First-principles data

monoclinic ZrO2 (space group P21/c), La on Zr's site, charge 0, spin 1/2, about C1 symmetry, nucleus: Zr with 7 O at 2.03 to 2.47 Å, 2.05 Å from the atom with the most spin
functional: PBEsol on HSE06 geometries
remark: a lower, rearranged state exists; the isotropic part is numerically unsure by about 3 MHz; the isotropic part lacks core polarization
isotropic ⁹¹Zr HFCC: 9.11 MHz

HfZrO$_4$ (space group Pc), fluorine–vacancy complex (F$_{O}$–V$_{O}$), polar orthorhombic phase, Hf and Zr in alternate (001) planes, charge 0, spin 1/2, on the O site with 2 Hf and 1 Zr at a mean 2.11 Å and the O site with 2 Hf and 2 Zr at a mean 2.19 Å, about C1 symmetry, nucleus: Zr with 6 O at 2.05 to 2.27 Å, 3.53 Å from the atom with the most spin
functional: r2SCAN on HSE06 geometries
remark: hardly checked against measurements for such a metal; much of the isotropic part may be the PAW potential's error; the isotropic part is numerically unsure by about 3 MHz; the orbital term is left out, and may be large; the isotropic part lacks core polarization; in a test radical the isotropic part was over 25% off the all-electron value
isotropic ⁹¹Zr HFCC: -20.4 MHz